Simulation summary

r2SCAN gives the As_Se defect (next to 1 Nb and 2 Zr) in a sheet of Zr2NbSe6 (1 in every 18 substituted) (remark: doubtful) an electronic density of states near the Fermi level (within about 0.4 eV) of 0.341 states/eV per atom.

MS-PBEl predicts that trigonal ordered Ge0.5Si2.5C (space group P3m1) has an electronic density of states near the Fermi level (within about 0.4 eV) of 0.170 states/eV per atom.

SG4 gives the neutral Ti_Zr defect (site 2 of 2) in tetragonal ordered Zr0.6Ti0.4N (space group I4/mmm) (calculated in a cell of 50 atoms) an electronic density of states near the Fermi level (within about 0.4 eV) of 0.413 states/eV per atom.

LDA gives the neutral V_Si defect in cubic La4Si3 (space group I-43d) (calculated in a cell of 28 atoms) an electronic density of states near the Fermi level (within about 0.4 eV) of 0.774 states/eV per atom.

GFN1-xTB (tight binding) gives Bi substituting for Ge (site 2 of 9) in Sn2Ge9Si5 (space group Cm) (1 in 27) an electronic density of states near the Fermi level (within about 0.4 eV) of 0.179 states/eV per atom.

r2SCAN predicts that orthorhombic IrAgPtNiAl4 (space group Amm2) has an electronic density of states near the Fermi level (within about 0.4 eV) of 0.318 states/eV per atom and an excess enthalpy over a mechanical mixture of I4mm IrPt2NiAl4 and I4mm IrAg2NiAl4 of 9.234 meV/atom.

r2SCAN predicts that SrCaAg2 (space group P4/mmm) has an electronic density of states near the Fermi level (within about 0.4 eV) of 0.661 states/eV per atom.

HSE06 gives the neutral V_As defect (4-fold site) in tetragonal Sr2Pd4GeAs3 (space group P-4m2) (calculated in a cell of 30 atoms) an electronic density of states near the Fermi level (within about 0.4 eV) of 0.417 states/eV per atom.

r2SCAN predicts that the Sn_Ge defect (9-fold site) in hexagonal ScNi6Ge4 (space group P-6m2) (1 in every 12 substituted) has an electronic density of states near the Fermi level (within about 0.4 eV) of 0.496 states/eV per atom.

r²SCAN+D4 gives orthorhombic Au3Al2 (space group Pnma) (remark: doubtful) an electronic density of states near the Fermi level (within about 0.4 eV) of 0.210 states/eV per atom.

PBEsol predicts that the neutral V_As defect (8-fold site) in tetragonal Sr2Ag4SbAs3 (space group P-4m2) (calculated in a cell of 30 atoms) has an electronic density of states near the Fermi level (within about 0.4 eV) of 0.239 states/eV per atom.

HSE06 predicts that the neutral Zn_i defect in hexagonal Mg14ZnGa (space group P-6m2) (calculated in a cell of 48 atoms) has an electronic density of states near the Fermi level (within about 0.4 eV) of 0.336 states/eV per atom.